Simulation summary

a 2-atom Mo cluster on monolayer MoTe2, lowest form found, unreacted with the surface; GGA-PBEsol (remark: the same calculation in r2SCAN+rVV10 missed its lab check; the cluster lies on the sheet's other side; rests on an intact structure that is metastable against reacting with the surface); Eb = (E_slab + n E_atom − E_cluster/slab)/n: 3.07 eV
a 4-atom Nb cluster on Ru(0001), with a full layer of H in fcc hollows, lowest form found, unreacted with the surface; GGA-PBEsol (remark: the same calculation in r2SCAN+rVV10 missed its lab check; a larger cell may hold a lower, longer shape; rests on an intact structure that is metastable against reacting with the surface; the program warned about an electronic state); Eb = (E_slab + n E_atom − E_cluster/slab)/n: 6.16 eV
a 6-atom Sn cluster on bare Ge(100), with buckled dimers (p(2×2)), lowest form found, unreacted with the surface; GGA-PBEsol (remark: the same calculation in r2SCAN+rVV10 missed its lab check; a larger cell may hold a lower, longer shape; rests on an intact structure that is metastable against reacting with the surface; the program warned about an electronic state; the flat form isn't level); Eb = (E_slab + n E_atom − E_cluster/slab)/n: 3.66 eV
cluster of 5 niobium atoms on a silanized, (101)-oriented α-cristobalite SiO2 substrate with 2.4 trimethylsilyloxy and 2.4 OH groups per square nanometre, most favorable adsorption geometry found, cluster unreacted with the surface; rev-vdW-DF2 (remark: the same calculation in r2SCAN+rVV10 missed its lab check; may include a change of the surface itself; an atom lies within the surface; rests on an intact structure that is metastable against reacting with the surface; the program warned about an electronic state); Eb = (E_slab + n E_atom − E_cluster/slab)/n: 4.51 eV
niobium cluster (n = 3) on a bare MgO(100) substrate, most favorable adsorption geometry found, cluster unreacted with the surface; rev-vdW-DF2 (remark: the same calculation in r2SCAN+rVV10 missed its lab check; the program warned about an electronic state); Eb = (E_slab + n E_atom − E_cluster/slab)/n: 4.10 eV